Computed values

optB88-vdW//rev-vdW-DF2 gives RuCl2(CO)3 adsorbed on Ru(0001) precovered with 12.6 Si per nm² (1.59 nm² cell) (remark: the same calculation in rev-vdW-DF2 missed its lab check on clean surfaces; the surface itself rearranges; an adsorbed state may be short-lived; it may split as it lands; the layer has a lower arrangement that the search missed; the search may have missed a lower arrangement of the layer) an energy of adsorption (negative = exothermic) of -3.13 eV.